{"compound": "bare Mo(110) slab", "system": "reaction MoOF4 → MoOF3* + F* at a full inhibitor layer of aniline (bound by aniline → C6H6N* + ½ H2; 2.6 per nm²), 1.54 nm² supercell", "method": "rev-vdW-DF2//r2SCAN+rVV10", "remark": "not checked against measurements; the inhibitors move aside, over an unknown barrier", "adsorbed-product state energy with respect to the isolated reactants [eV]": -1.08}
{"compound": "(2×2)-O/Ru(0001) with 1/4 ML of O at hcp sites", "system": "reaction Ti(NMe2)4 → Ti(NMe2)3* + NMe2* (dissociative adsorption), 1.01 nm² surface cell", "method": "r2SCAN+rVV10", "remark": "not checked against measurements; other bonds change too", "ΔE_rxn from the separated reactants to the product [eV]": -2.63}